Computed values

Calculations on the Σ11 (441)/(-2-25)[1-10] asymmetric tilt grain boundary in bcc Mo with RPBE (remark: the same calculation in r2SCAN missed its lab check) yield a grain boundary energy per unit area of 1.953 J/m^2. With PBEsol on rescaled r²SCAN geometries, we obtain for a free-standing 0.67 nm thick (100) film of NbP in I41md (4 atomic layers, 300 K, current along [001]) (remark: not checked against measurements) a Sharvin conductance per width GSh/W at a Fermi-level offset of -0.2 eV of 1.46 G₀/nm, a Sharvin conductance per width GSh/W at a Fermi-level offset of -0.1 eV of 1.69 G₀/nm, a Sharvin conductance per width GSh/W at a Fermi-level offset of +0.1 eV of 3.06 G₀/nm and a Sharvin conductance per width GSh/W at a Fermi-level offset of +0.2 eV of 2.82 G₀/nm. Calculations on the gas-phase reaction Al(C2H5)2(MeCp) → Al(C2H5)(MeCp) + C2H5 with optB88-vdW//PBE0-D3(BJ) (remark: not checked against measurements) yield an enthalpy change for the reaction at 298 K of 276.7 kJ/mol. Calculations on ZnCl2 on the clean wurtzite ZnO(10-10) surface (adsorbed without dissociation, 0.75/nm²) with RPBE-D3//r²SCAN+rVV10 (remark: not checked against measurements) yield an adsorption energy, defined as E(adsorbate/surface) − E(surface) − E(free adsorbate) of -2.47 eV. Calculations on the band of the torsion of OH bonded to Si (one mode per cell) at the reacting site after the step O-H* + Mo(NtBu)2(NMe2)2 → O-Mo(NtBu)2(NMe2)* + HNMe2 on alpha-cristobalite SiO2 (101) surface carrying 4.9 × 10¹⁴ single silanols/cm² (1.6 nm² supercell) with rev-vdW-DF2 (remark: not checked against measurements; the product may have lower forms) yield an integrated IR absorption intensity per cell, polarised along the surface normal of 4.8 km/mol. With HISS, we obtain for O vacancy with added H near the amorphous SiO2/amorphous InGaZnO4 interface (model 2) (6.6 Å into the a-InGaZnO4 from interface 1) (remark: one site in one model; the passivant doesn't stay bonded at the defect; includes a wider rearrangement of the stack; its depth differs with its charge; not checked against measurements) a binding energy with respect to atomic H (positive = exothermic binding) at EF = EC of amorphous InGaZnO4 of 2.84 eV. Calculations on an O atom (bonded to 3 Ga at 1.86 to 2.07 Å) in amorphous Ga-Zn-O with Ga:Zn = 5:1 (no defects, quench #1) with LAK on r²SCAN geometries (remark: such values missed their lab check; a learned potential made the glass) yield a ¹⁷O quadrupolar coupling constant C_Q of -4.42 MHz. Calculations on the reaction Ru(acac)2(CO)2(g) + 2 CH3OH(g) → Ru(s) + 9/2 C2H4(g) + 3 CO2(g) + 2 HCHO(g) (acac: acetylacetonate) with CCSD(T) with measured sublimation enthalpies yield a reaction enthalpy at 298 K of 3.47 eV. Calculations on tetrakis(dimethylamido)hafnium adsorbed on a full inhibitor layer of butylamine (bound by BuNH2 → C4H11N*; 1.7 per nm²) on a-Si3N4 slab terminated by NH2 (4.3 nm⁻²) and NH (4.3 nm⁻²) (1.16 nm² surface unit cell) with ωB97M-V//r²SCAN+rVV10 (remark: not checked against measurements; one patch of a glass that a learned potential made; the reference layer relaxed to a lower form; the slab has a lower form) yield an energy of molecular adsorption, with negative values meaning bound of -1.45 eV. Calculations on an In atom (neighbours O at 2.08, 2.09, 2.14, 2.18 and 2.20 Å; nearest metal In at 3.16 Å; 2.32 Å from the defect) at an O vacancy (charge +2; the missing O was bonded to 4 In; nearest metals In at 2.3 Å, In at 2.5 Å, In at 2.5 Å, In at 2.6 Å and In at 3.1 Å) in a-In2O3 with DFT-r2SCAN (remark: not checked against measurements; a learned potential made the glass; without the cell's charged background, about 0.2 eV higher per unit of positive charge; with the core hole its sign may differ) yield an initial-state In 1s core-level binding energy shift relative to the In average in the defect-free film of 0.22 eV and an initial-state ΔBE(In 1s) vs. the same atom without the defect of 0.82 eV. With RPBE, we obtain for Al on W's site paired with one W vacancy in Al5W in P6322 (remark: the same calculation in r2SCAN missed its lab check on diffusion in compounds; its lowest form is Al vacancy plus 2 × Al on W's site) an effective energy of formation of the defect at 300 °C, stoichiometric crystal of 2.79 eV. With PBE0-D3(BJ)//ωB97X-D3(BJ), we obtain for WSCl → WS + Cl (gas phase) (remark: not checked against measurements; a ground state's spin is unsure) an energy required to break the bond at T = 0 K of 4.93 eV. With ωB97M-V//ωB97X-D3(BJ), we obtain for the gas-phase ion-pair formation e⁻ + TiF4(NCMe) → TiF3(NCMe)⁺ + F⁻ + e⁻ (NCMe: acetonitrile) (remark: not checked against measurements) a 0 K thermochemical limit for the reaction of 8.87 eV. Calculations on a Zn atom (bonded to 3 O; to 4 O without the defect; 3.86 Å from the defect) at interstitial H (charge -1; as a hydroxyl; nearest metals Ga at 2.4 Å, Zn at 2.5 Å, Zn at 2.5 Å, In at 2.6 Å and In at 3.1 Å) in a-InGaZnO4 (low density, 5.24 g/cc) with LAK on r²SCAN geometries (remark: such values missed their lab check; a learned potential made the glass; metals trap two of the electrons, and in HSE06 such forms are almost never as stable as charge +1; includes a lasting rearrangement of the glass) yield a ⁶⁷Zn quadrupole coupling constant (C_Q) of -16.1 MHz. With r²SCAN on r²SCAN+rVV10 geometries, we obtain for intact adsorbed InCl3 on amorphous Al2O3 bearing 7.2 OH groups per square nanometer (surface coverage 0.90 nm⁻²) (remark: one small patch, and a learned potential made the glass; the surface is metastable, as it has a lower form; a bond of the surface opens) a vacuum-level shift upon adsorption (vs. the adsorbate-free surface) of 1.10 eV. Calculations on the gas-phase ion-pair dissociation e⁻ + GeH2(OH)2 → GeH(OH)2⁺ + H⁻ + e⁻ with PBE0-D3(BJ)//ωB97X-D3(BJ) (remark: not checked against measurements) yield a 0 K thermochemical limit for the reaction of 10.26 eV. With transition-state theory on optB88-vdW//r²SCAN+rVV10, we obtain for the reaction O-[C4H12NSi]* + Hf(NMe2)4 → O-Hf(NMe2)3* + [C4H12NSi]NMe2 (Hf(NMe2)4 = tetrakis(dimethylamido)hafnium) at a full inhibitor layer of bis(dimethylamino)dimethylsilane (bound by SiMe2(NMe2)2 + H* → SiC4H12N* + C2H7N; 1.4 per nm²) on Cu2O(100) with 5.6 bridging OH per nm² (a model of copper's native oxide) (1.43 nm² cell, gas at 10 Pa) (remark: not checked against measurements; a higher saddle may lie on the way; an unconfirmed saddle; other bonds change too; with estimated vibrations) a log10(k/s⁻¹) from the adsorbed state at 250 °C of -6.9. With rev-vdW-DF2, we obtain for the band of the Si-H stretch of SiH bonded to three Si (2 modes per cell) at the reacting site after the step SiH3CH3(g) → SiH2CH3* + H* (at two bonded surface atoms (bare Si and bare Si)) on otherwise H-covered Si(110) (1.3 nm² cell) (remark: not checked against measurements; the product may have lower forms) an integrated IR absorption intensity per cell, polarised along the surface normal of 16 km/mol. With scalar-relativistic r²SCAN, we obtain for the beryllium–lanthanum neutral-atom pair in isolation (lowest electronic state obtained, classical binary collision, repulsive part of the potential only, energy in the centre-of-mass frame) (remark: not checked against measurements) a diffusion cross-section Q⁽¹⁾ at E = 100 eV of 2.72 Å², a diffusion cross-section Q⁽¹⁾ at E = 300 eV of 1.44 Å², a diffusion cross-section Q⁽¹⁾ at E = 1000 eV of 0.637 Å² and a diffusion cross-section Q⁽¹⁾ at E = 3000 eV of 0.262 Å². With r²SCAN+rVV10, we obtain for the reaction Cl* + H* → HCl(g) (recombinative desorption) at neighbouring atoms of two dimers in one row (Si-Cl and Si-H) on otherwise clean silicon(001)-2×1 with one tin atom bonded to the first atom as its dimer partner (surface cell area 2.36 nm²) (remark: not checked against measurements) a ΔE_rxn (separated products) of 2.73 eV. Calculations on the gas-phase reaction TeCl(OiPr) → TeCl + OiPr with ωB97M(2)//PBE0-D3(BJ) (remark: not checked against measurements; spin-orbit coupling is treated only roughly) yield a bond strength as the dissociation enthalpy at T = 298 K of 235.9 kJ/mol. With PBE0-D3(BJ), we obtain for gaseous TaMe2 (remark: a ground state's spin is unsure) an interatomic distance between the central tantalum atom and the carbon atom of the ligand of 2.078 Å, an IAO charge on the central Ta of 0.63 e and an atoms-in-molecules (AIM) charge of the central Ta atom of 1.01 e. Calculations on the reaction Si-CH3 + HCl → Si-Cl + CH4 of one molecule with one Si-CH3 bond in porous organosilicate glass (SiCOH) with two methyl groups to three Si (modelled as Si27C18O45H54) (at one 1.84 Å bond picked as typical, with the attacked Si bonded to 3 O and 1 C, and the leaving C to 3 H and 1 Si at angles of 111°, 111° and 112° to the bond) with transition-state theory on r²SCAN+rVV10 (remark: not checked against measurements; the glass is a bond-switching model; no tunnelling or back reaction) yield a log₁₀(k0/s⁻¹) at 900 °C, with the zero-point term absorbed into the prefactor k0 of 12.3. Calculations on the γ-line for a rigid shift of 1/2[1-11] on the (110) plane of Al1 Rh1 in #221 (εxx = εyy = −2%, with x and y in the plane) with RPBE on r²SCAN geometries (remark: not checked against measurements) yield a generalised stacking fault energy at complete slip, with relaxation restricted to the normal direction of 1016 mJ/m². With ωB97M-V//ωB97X-D3(BJ), we obtain for the gas-phase dissociative ionization e⁻ + SiPh(OMe) → SiPh⁺ + OCH3 + 2 e⁻ (remark: not checked against measurements) a 0 K thermochemical limit for the reaction of 11.07 eV. Calculations on CsCl-type PdBe (after r2SCAN structural relaxation) with r²SCAN with spin–orbit coupling (remark: the lattice has imaginary phonons at 295 K in one or more functionals) yield a Sharvin conductance per unit area through the (001) plane of 0.922 ×10¹⁵ S/m², a Sharvin conductance per unit area through the (110) plane of 0.918 ×10¹⁵ S/m² and a Sharvin conductance per unit area through the (111) plane of 0.955 ×10¹⁵ S/m². With scalar-relativistic ωB97M-V, we obtain for the fluorine–aluminum neutral-atom pair in isolation (lowest-energy state found, with respect to the isolated atoms) (remark: not checked against measurements) a pair potential V(r) at r = 0.35 Å of 815.6 eV, a pair potential V(r) at r = 0.4 Å of 574.0 eV, a pair potential V(r) at r = 0.45 Å of 415.5 eV, a pair potential V(r) at r = 0.5 Å of 309.3 eV, a pair potential V(r) at r = 0.6 Å of 186.0 eV and a pair potential V(r) at r = 0.7 Å of 122.6 eV. Calculations on the gas-phase fragmentation of MoOBr⁺ to O⁺ and neutral MoBr with ωB97M-V//ωB97X-D3(BJ) (remark: not checked against measurements) yield a fragmentation energy at 0 K of 11.61 eV. Calculations on a CH2C(CH2)NCHCH surface species on NiSi(010) with Ni and Si in the outermost layer (axis lengths b < a < c) with rev-vdW-DF2 yield a d_min(C–Si), adsorbate C to surface Si of 1.86 Å, a d_min(C–Ni), adsorbate C to surface Ni of 2.21 Å, a d_min(N–Si), adsorbate N to surface Si of 1.80 Å, a longest C–C bond in the adsorbed species of 1.48 Å and a d_max(C-N) within the adsorbate of 1.44 Å. Calculations on Li1 Nb1 O3 in #161 (LiNbO3 prototype, [2-1-10] tensile loading, all other stresses zero) with DFT-r2SCAN yield a length of the most stretched Li–O bond at 0% tensile strain of 2.049 Å, a length of the most stretched Li–O bond at 1% tensile strain of 2.074 Å, a length of the most stretched Li–O bond at 2.5% tensile strain of 2.115 Å, a length of the most stretched Li–O bond at 5% tensile strain of 2.191 Å, a length of the most stretched Li–O bond at 6.2% tensile strain of 2.270 Å and a length of the most stretched Li–O bond at 7.5% tensile strain of 2.355 Å. Calculations on the reaction NHN* → NH* + N* on W(110) with r²SCAN+rVV10//rev-vdW-DF2 (remark: not checked against measurements) yield an energy change of the surface reaction, each species adsorbed on its own of -2.51 eV. With unimolecular rate theory on ωB97M-V//PBE0-D3(BJ), we obtain for gaseous Ni(iPr-dad)2 (10 Pa in 100 Pa of N2, iPr-dad: 1,4-diisopropyl-1,4-diazabutadiene) (remark: this method missed its lab check on main-group rates; the fastest channel needs a change of spin, so may be far slower; spin-contaminated; a ground state's spin is unsure) a log10 of an upper bound on the total one-step unimolecular decomposition rate in s⁻¹ at 100 °C of -11.6, a log10 of an upper bound on the total one-step unimolecular decomposition rate in s⁻¹ at 200 °C of -4.8, a log10 of an upper bound on the total one-step unimolecular decomposition rate in s⁻¹ at 300 °C of -0.2, a log10 of an upper bound on the total one-step unimolecular decomposition rate in s⁻¹ at 400 °C of 3.0 and a temperature for an upper-limit total one-step unimolecular decomposition rate of 0.01 s⁻¹ of 255 °C.